Simulation summary

optB88-vdW run on Ca2AlF8 (space group C2/m), +4.5% shear strain between [100] and [010] finished: electronic density of states near the Fermi level (within about 0.4 eV) = 1.063 states/eV per atom
HSE06 run on Ir2Ni (space group P-3m1), +2% uniaxial strain along [11-20] finished: electronic density of states near the Fermi level (within about 0.2 eV) = 0.514 states/eV per atom, degree of spin polarisation around EF = 11.66 %, maximum spin magnetic moment on a single atom = 1.265 μ_B, strain energy = 7.565 meV atom⁻¹, σ (uniaxial, tension positive) = 8.911 GPa
LDA run on LiSc2TaO6 (space group P21/c) finished: effective mass of electrons = 1.57 m_0
HSE06 run on Y6Zn4AlGa (space group C2/m) finished: electronic density of states near the Fermi level (within about 0.4 eV) = 0.568 states/eV per atom, formation energy referenced to the P-3m1 phases of Y3Zn2Ga and Y3Zn2Al = -0.239 meV atom⁻¹
PET-OMat-S (machine-learned potential) run on WTi2C2Si (space group P63/mmc) finished: isotropic shear modulus μ (Hill approximation) = 121.0 GPa, VRH Young's modulus = 303.7 GPa, elastic constant C11 = 350.7 GPa, elastic constant C12 = 127.1 GPa, elastic constant C13 = 139.3 GPa, elastic constant C33 = 346.9 GPa
rVV10 run on BiSb3S4Te2 (space group Pm) finished: effective mass of electrons = 0.17 m_0
PBEsol run on Li2MgBr4 (space group Cmmm), +1.5% shear strain between [100] and [001] (remark: without LO-TO splitting) finished: highest optical phonon frequency at Γ = 344 cm⁻¹
PET-OMAD-S (machine-learned potential) run on D03 Mg3Y (space group Fm-3m) finished: polycrystalline longitudinal sound velocity = 4.983 km/s, isotropic aggregate VS = 2.877 km/s, Debye temperature from elastic constants = 330.6 K